| crystal | space group | case | theory | remark | result |
|---|---|---|---|---|---|
| pristine rutile TiO2(110) | - | N atom (in C2H6N; bonded to 2 C, and to Ti of the surface) of the adsorbed product of the step SiMe3(NMe2) → SiMe3* + NMe2*, adsorbed at an areal density of 0.87/nm² | PBEsol ΔSCF on r²SCAN+rVV10 geometries | not checked against measurements; the product may have lower forms | core-level N 1s binding-energy shift (relative to N bonded to 2 C and Si in gaseous SiMe3(NMe2)) -0.28 eV |
| bare Cu(100) slab | - | N atom (bonded to 2 C, and to Cu of the surface) of intact adsorbed pyridine, adsorbed at an areal density of 0.99/nm² | PBEsol ΔSCF on r²SCAN+rVV10 geometries | not checked against measurements | core-level N 1s binding-energy shift (relative to N bonded to 2 C in gaseous pyridine, after adding the adsorbate-free surface's work function) -1.85 eV |
| Mo(110) with one threefold-site O atom per two top-layer Mo atoms (2×1 periodicity) | - | N atom (bonded to 2 C and Hf, and to Mo of the surface; one of 2 alike) of intact adsorbed HfCp(NMe2)3, adsorbed at an areal density of 0.89/nm² | r²SCAN ΔSCF on r²SCAN+rVV10 geometries | not checked against measurements; at best metastable, as a reacted form is lower | core-level N 1s binding-energy shift (relative to N bonded to 2 C and Hf in gaseous HfCp(NMe2)3, after adding the adsorbate-free surface's work function) 0.23 eV; initial-state part of the N 1s shift (relative to N bonded to 2 C and Hf in gaseous HfCp(NMe2)3, after adding the adsorbate-free surface's work function) 2.33 eV; final-state (screening) part of the N 1s shift (relative to N bonded to 2 C and Hf in gaseous HfCp(NMe2)3, after adding the adsorbate-free surface's work function) -2.10 eV |
| Si3N4/Si(001) | - | N atom (bonded to 3 Si at 1.70 to 1.72 Å; 2.6 Å from the defect's centre; 2.1 Å into the amorphous Si3N4 from the interface) at interstitial H (charge -1; 1.1 Å into the amorphous Si3N4 from the interface) in a stack | HSE06 ΔSCF | atoms' shifts narrowly missed their lab check; one small model of the interface | core-level N 1s binding-energy shift (relative to the mean line inside the amorphous Si3N4 without the defect) -0.99 eV |
| atomistic model 2 of a layer of SiO2 on top of Si3N4 | - | N atom (bonded to 1 N at 1.55 Å and 3 Si at 1.80 to 1.91 Å; 1.5 Å from the defect's centre; 6.3 Å into the amorphous Si3N4 from the interface) at an N dangling bond (backed by two Si) (charge +1; 5.3 Å into the amorphous Si3N4 from the interface) in a stack | r²SCAN ΔSCF on HSE06 geometries | atoms' shifts narrowly missed their lab check; one small model of the interface | core-level N 1s binding-energy shift (relative to the mean line inside the amorphous Si3N4 without the defect) 2.99 eV |
| Si3N4/Al0.25Ga0.75N structure with polar interfaces | - | N atom (bonded to 3 Ga at 1.87 to 1.88 Å; 3.6 Å from the defect's centre; 0.8 Å into the Al0.25Ga0.75N from the interface at the N face (000-1) of Al0.25Ga0.75N) at a Si dangling bond (backed by three N) (charge 0; spin moment 1 μB; 1.0 Å into the amorphous Si3N4 from the interface at the N face (000-1) of Al0.25Ga0.75N) in a stack | PBEsol ΔSCF on HSE06 geometries | atoms' shifts narrowly missed their lab check; one small model of the interface; the mean of any spin-split line | core-level N 1s binding-energy shift (relative to the same atom without the defect) 0.00 eV |
| bare Ru(0001) | - | N atom (in C6H18N3Ti; bonded to 2 C and Ti) of the adsorbed product of the step Ti(NMe2)4 → Ti(NMe2)3* + NMe2*, coverage 0.99 per nm² | r²SCAN ΔSCF on r²SCAN+rVV10 geometries | not checked against measurements; the product may have lower forms; the hole is probably overscreened in this small cell | core-level N 1s binding-energy shift (relative to N bonded to 2 C and Ti in gaseous Ti(NMe2)4, after adding the adsorbate-free surface's work function) 0.03 eV; final-state (screening) part of the N 1s shift (relative to N bonded to 2 C and Ti in gaseous Ti(NMe2)4, after adding the adsorbate-free surface's work function) -1.78 eV |
| bare wurtzite ZnO(10-10) | - | N atom (in C6H18HfN3; bonded to 2 C and Hf) of the adsorbed product of the step Hf(NMe2)4 → Hf(NMe2)3* + NMe2*, coverage 0.75 per nm² | HSE06 ΔSCF on r²SCAN+rVV10 geometries | not checked against measurements; the product may have lower forms | core-level N 1s binding-energy shift (relative to N bonded to 2 C and Hf in gaseous Hf(NMe2)4) -0.11 eV |
| bare Co(0001) slab | - | N atom (in C6H18N3Si; bonded to 2 C and Si, and to Co of the surface; one of 2 alike) of reacted SiH(NMe2)3 (split into C6H18N3Si (on Co) and H (on Co)), adsorbed at an areal density of 1.19/nm² | r²SCAN ΔSCF on r²SCAN+rVV10 geometries | not checked against measurements; other products may be lower | core-level N 1s binding-energy shift (relative to N bonded to 2 C and Si in gaseous SiH(NMe2)3, after adding the adsorbate-free surface's work function) -0.02 eV; initial-state part of the N 1s shift (relative to N bonded to 2 C and Si in gaseous SiH(NMe2)3, after adding the adsorbate-free surface's work function) 2.54 eV; final-state (screening) part of the N 1s shift (relative to N bonded to 2 C and Si in gaseous SiH(NMe2)3, after adding the adsorbate-free surface's work function) -2.56 eV |
| Si4O5N2 on Si(001) | - | N atom (bonded to 4 Si at 1.78 to 1.89 Å; 1.9 Å from the defect's centre; 0.5 Å into the amorphous Si4O5N2 from the interface) at a Si dangling bond (backed by two N and one O) (charge +1; 1.4 Å into the amorphous Si4O5N2 from the interface) in a stack | HSE06 ΔSCF | atoms' shifts narrowly missed their lab check; one small model of the interface | core-level N 1s binding-energy shift (relative to the same atom without the defect) 2.00 eV |
| hydroxyl-covered monoclinic HfO2(-111) with OH densities of 2.3 nm⁻² (terminal) and 2.3 nm⁻² (bridging) | - | N atom (in C8H25N4Sn; bonded to 2 C and Sn, and to Hf of the surface; one of 2 alike) of reacted Sn(NMe2)4 (turned into C8H25N4Sn (with H from the slab, on Hf and O)), adsorbed at an areal density of 0.76/nm² | PBEsol ΔSCF on r²SCAN+rVV10 geometries | not checked against measurements; other products may be lower | core-level N 1s binding-energy shift (relative to N bonded to 2 C and Sn in gaseous Sn(NMe2)4) -0.06 eV |
| Si3N4 on the polar faces of GaN | - | N atom (bonded to 1 H at 1.03 Å, 2 Si at 1.84 to 2.10 Å and 1 Ga at 2.03 Å; 3.4 Å from the defect's centre; 1.4 Å into the amorphous Si3N4 from the interface at the Ga face (0001) of GaN) at a Ga dangling bond (backed by three N) (charge -1; 0.5 Å into the GaN from the interface at the Ga face (0001) of GaN) in a stack | PBEsol ΔSCF on HSE06 geometries | atoms' shifts narrowly missed their lab check; one small model of the interface; the defect has rebonded away from its first site | core-level N 1s binding-energy shift (relative to the same atom without the defect) -0.99 eV; initial-state part of the N 1s shift (relative to the same atom without the defect) -0.88 eV; final-state (screening) part of the N 1s shift (relative to the same atom without the defect) -0.11 eV |
| amorphous SiO2 with 4.1 OH per nm² | - | N atom (in a molecule with no bond to the surface; bonded to 2 C and Si; accepting an H bond from O) of intact adsorbed SiMe3(NMe2), coverage 0.69 per nm² | HSE06 ΔSCF on r²SCAN+rVV10 geometries | not checked against measurements; one small patch, and a learned potential made the glass; the surface is metastable, as it has a lower form | core-level N 1s binding-energy shift (relative to N bonded to 2 C and Si in gaseous SiMe3(NMe2)) 0.78 eV |
| cubic yttrium(III) oxide | Ia-3 | N-H pair (N_O–H_i), charge 0, atom: N with 1 H at 1.03 Å, 4 Y at 2.31 to 2.39 Å and 1 O at 2.96 Å, part of the defect | r²SCAN ΔSCF | such values missed their lab check | core-level N 1s binding-energy shift (relative to N on O's site at charge -1) 2.13 eV; initial-state part of the N 1s shift (relative to N on O's site at charge -1) 1.51 eV; final-state (screening) part of the N 1s shift (relative to N on O's site at charge -1) 0.62 eV |
| clean CoSi2(111) with the surface stacking sequence Si/Co/Si | - | N atom (bonded to 2 H and C, and to Si of the surface) of intact adsorbed MeNH2, adsorbed at an areal density of 0.91/nm² | r²SCAN ΔSCF on r²SCAN+rVV10 geometries | not checked against measurements | core-level N 1s binding-energy shift (relative to N bonded to 2 H and C in gaseous MeNH2, after adding the adsorbate-free surface's work function) 1.13 eV; initial-state part of the N 1s shift (relative to N bonded to 2 H and C in gaseous MeNH2, after adding the adsorbate-free surface's work function) 4.27 eV; final-state (screening) part of the N 1s shift (relative to N bonded to 2 H and C in gaseous MeNH2, after adding the adsorbate-free surface's work function) -3.14 eV |
| Al2O3(0001) (α phase, clean surface) | - | N atom (bonded to N and C) of intact adsorbed benzotriazole, adsorbed at an areal density of 0.73/nm² | PBEsol ΔSCF on r²SCAN+rVV10 geometries | not checked against measurements; less sure, as electrons probably drifted into a level that the hole pulls down | core-level N 1s binding-energy shift (relative to N bonded to N and C in gaseous benzotriazole) -0.24 eV |
| Si(100)-2×1 surface saturated with H–Si–Si–OH dimers, all oriented the same way within a row | - | N atom (bonded to 2 C and Ta; N-C 1.45 to 1.46 Å, N-Ta 1.98 Å) of intact adsorbed Ta(NMe2)5, adsorbed at an areal density of 0.85/nm² | r²SCAN ΔSCF on r²SCAN+rVV10 geometries | not checked against measurements | core-level N 1s binding-energy shift (relative to N bonded to 2 C and Ta in gaseous Ta(NMe2)5, 1.45, 1.45 and 1.98 Å from its heavy neighbours) -0.65 eV; initial-state part of the N 1s shift (relative to N bonded to 2 C and Ta in gaseous Ta(NMe2)5, 1.45, 1.45 and 1.98 Å from its heavy neighbours) 0.34 eV; final-state (screening) part of the N 1s shift (relative to N bonded to 2 C and Ta in gaseous Ta(NMe2)5, 1.45, 1.45 and 1.98 Å from its heavy neighbours) -0.99 eV |
| w-aluminium nitride | - | substitutional C on the Al site (C_Al), charge +1, atom: N with 1 C at 1.59 Å and 3 Al at 2.00 Å, 1.6 Å from the defect | PBEsol ΔSCF on r²SCAN geometries | such values missed their lab check | core-level N 1s binding-energy shift (relative to the perfect crystal) 1.53 eV |
| non-crystalline InGaZnO4 carrying 6.9 OH per nm² of surface | - | N atom (in C6H18N3Si; bonded to 2 C and Si; accepting an H bond from O; one of 3 alike) of reacted SiH(NMe2)3 (split into C6H18N3Si (on O) and H (on Ga)), adsorbed at an areal density of 0.86/nm² | r²SCAN ΔSCF on r²SCAN+rVV10 geometries | not checked against measurements; one small patch, and a learned potential made the glass; the surface is metastable, as it has a lower form; other products may be lower | core-level N 1s binding-energy shift (relative to N bonded to 2 C and Si in gaseous SiH(NMe2)3) -0.20 eV; initial-state part of the N 1s shift (relative to N bonded to 2 C and Si in gaseous SiH(NMe2)3) 0.83 eV; final-state (screening) part of the N 1s shift (relative to N bonded to 2 C and Si in gaseous SiH(NMe2)3) -1.03 eV |
| hydroxylated m-ZrO2(-111) slab with 4.5 bridge-bonded OH per nm² of surface | - | N atom (in C9H24N3Zr; bonded to 2 C and Zr, and to Zr of the surface; one of 2 alike) of the adsorbed product of the step O-H* + Zr(NEtMe)4 → O-Zr(NEtMe)3* + HNEtMe, adsorbed at an areal density of 0.75/nm² | PBEsol ΔSCF on r²SCAN+rVV10 geometries | not checked against measurements; the product may have lower forms | core-level N 1s binding-energy shift (relative to N bonded to 2 C and Zr in gaseous Zr(NEtMe)4) -0.21 eV |
| tungstenite (tungsten(IV) sulfide) | P6_3/mmc | C-N pair (C_S–N_S), 2H polytype, at the measured lattice, charge -1, atom: N with 1 C at 1.68 Å and 3 W at 2.04 Å, part of the defect | HSE06 ΔSCF on r²SCAN geometries | such values missed their lab check | core-level N 1s binding-energy shift (relative to N on S's site at charge -1) 1.30 eV |
| bare Al(111) slab | - | N atom (bonded to 2 C, and to Al of the surface) of intact adsorbed pyridine, adsorbed at an areal density of 0.91/nm² | r²SCAN ΔSCF on r²SCAN+rVV10 geometries | not checked against measurements | core-level N 1s binding-energy shift (relative to N bonded to 2 C in gaseous pyridine, after adding the adsorbate-free surface's work function) -1.11 eV; initial-state part of the N 1s shift (relative to N bonded to 2 C in gaseous pyridine, after adding the adsorbate-free surface's work function) 2.58 eV; final-state (screening) part of the N 1s shift (relative to N bonded to 2 C in gaseous pyridine, after adding the adsorbate-free surface's work function) -3.69 eV |
| amorphous Si3N4 with 4.3 NH2 and 4.3 NH per nm² | - | N atom (bonded to H and 2 C, and to Si of the surface; donating an H bond to N) of intact adsorbed HNMe2, coverage 0.86 per nm² | HSE06 ΔSCF on r²SCAN+rVV10 geometries | not checked against measurements; one small patch, and a learned potential made the glass; the surface is metastable, as it has a lower form | core-level N 1s binding-energy shift (relative to N bonded to H and 2 C in gaseous HNMe2) -0.75 eV |
| bare Rh(111) slab | - | N atom (bonded to 3 H, and to Rh of the surface) of intact adsorbed NH3, adsorbed at an areal density of 1.01/nm² | PBEsol ΔSCF on r²SCAN+rVV10 geometries | not checked against measurements | core-level N 1s binding-energy shift (relative to N bonded to 3 H in gaseous NH3, after adding the adsorbate-free surface's work function) -0.31 eV |
| amorphous HfO2/amorphous SiO2 stack sandwiched between TiN(001) electrodes with 1.7 additional oxygen atoms/nm² | - | N atom (bonded to 1 Ti at 1.91 Å and 2 Hf at 1.96 to 2.07 Å; 0.1 Å from the defect's centre; 2.0 Å into the amorphous HfO2 from the electrode's outer plane) at an O vacancy (2.1 Å into the amorphous HfO2 from the electrode's outer plane) in a stack | PBEsol ΔSCF on r²SCAN geometries | atoms' shifts narrowly missed their lab check; one small model of the interface; includes a wider rearrangement of the stack; atoms move off their sites | core-level N 1s binding-energy shift (relative to the same atom without the defect) -0.89 eV; initial-state part of the N 1s shift (relative to the same atom without the defect) -1.30 eV; final-state (screening) part of the N 1s shift (relative to the same atom without the defect) 0.41 eV |
| OH-covered 4H-SiC (0001) face (one OH per topmost silicon atom) | - | N atom (in C8H25HfN4; bonded to H, 2 C and Hf; donating 2 H bonds to O) of reacted Hf(NMe2)4 (turned into C8H25HfN4 (with H from the slab, on O)), adsorbed at an areal density of 1.02/nm² | PBEsol ΔSCF on r²SCAN+rVV10 geometries | not checked against measurements; an idealized termination; other products may be lower | core-level N 1s binding-energy shift (relative to N bonded to 2 C and Hf in gaseous Hf(NMe2)4) 1.87 eV |
| Al2O3 on Al0.25Ga0.75N(0001) | - | N atom (bonded to 3 Ga at 1.87 to 1.98 Å and 1 Al at 1.94 Å; 3.2 Å from the defect's centre; 6.1 Å into the Al0.25Ga0.75N from the interface at the N face (000-1) of Al0.25Ga0.75N) at an N vacancy (charge +3; 6.1 Å into the Al0.25Ga0.75N from the interface at the N face (000-1) of Al0.25Ga0.75N) in a stack | r²SCAN ΔSCF on HSE06 geometries | atoms' shifts narrowly missed their lab check; one small model of the interface; the glass has partly ordered | core-level N 1s binding-energy shift (relative to the mean line inside the Al0.25Ga0.75N without the defect) 1.34 eV |
| wurtzite GaN | P63mc | B on Ga's site next to interstitial F, charge -1, atom: N with 1 B at 1.63 Å and 3 Ga at 1.93 to 2.01 Å, 1.6 Å from the defect | r²SCAN ΔSCF | such values missed their lab check | core-level N 1s binding-energy shift (relative to the perfect crystal) -0.15 eV; initial-state part of the N 1s shift (relative to the perfect crystal) -0.24 eV; final-state (screening) part of the N 1s shift (relative to the perfect crystal) 0.09 eV |
| c-boron nitride | - | Si-vacancy pair (Si_B–V_N), charge -2, atom: N with 3 B at 1.52 to 1.53 Å and 1 Si at 2.04 Å, 2.0 Å from the defect | HSE06 ΔSCF on r²SCAN geometries | such values missed their lab check | core-level N 1s binding-energy shift (relative to the perfect crystal) -2.42 eV |
| Al2O3 film on the GaN(0001) substrate | - | N atom (bonded to 3 Ga at 1.91 to 2.00 Å and 1 Al at 1.92 Å; 2.4 Å from the defect's centre; 0.7 Å into the GaN from the interface at the N face (000-1) of GaN) at interstitial H (charge -1; 2.2 Å into the GaN from the interface at the N face (000-1) of GaN) in a stack | HSE06 ΔSCF | atoms' shifts narrowly missed their lab check; one small model of the interface; the glass has partly ordered | core-level N 1s binding-energy shift (relative to the mean line inside the GaN without the defect) -0.85 eV |
| bare NiAl(110) | - | N atom (bonded to 2 H and C, and to Al of the surface) of intact adsorbed aniline, coverage 1.08 per nm² | r²SCAN ΔSCF on r²SCAN+rVV10 geometries | not checked against measurements | core-level N 1s binding-energy shift (relative to N bonded to 2 H and C in gaseous aniline, after adding the adsorbate-free surface's work function) 0.09 eV; initial-state part of the N 1s shift (relative to N bonded to 2 H and C in gaseous aniline, after adding the adsorbate-free surface's work function) 2.48 eV; final-state (screening) part of the N 1s shift (relative to N bonded to 2 H and C in gaseous aniline, after adding the adsorbate-free surface's work function) -2.39 eV |
| pristine (010) facet of Pnma NiSi (smallest lattice constant b) | - | N atom (bonded to 3 F, and to Ni of the surface) of intact adsorbed NF3, adsorbed at an areal density of 0.89/nm² | r²SCAN ΔSCF on r²SCAN+rVV10 geometries | not checked against measurements; the thin slab distorts; the surface is metastable, as it has a lower form; at best metastable, as a reacted form is lower | core-level N 1s binding-energy shift (relative to N bonded to 3 F in gaseous NF3, after adding the adsorbate-free surface's work function) -4.11 eV; initial-state part of the N 1s shift (relative to N bonded to 3 F in gaseous NF3, after adding the adsorbate-free surface's work function) 1.13 eV; final-state (screening) part of the N 1s shift (relative to N bonded to 3 F in gaseous NF3, after adding the adsorbate-free surface's work function) -5.24 eV |